Simulation summary

Calculations on Bi3Se3O2 (space group I4/mmm) (at 6 GPa) with rev-vdW-DF2 yield a cell volume per atom of 21.2 Å3/atom.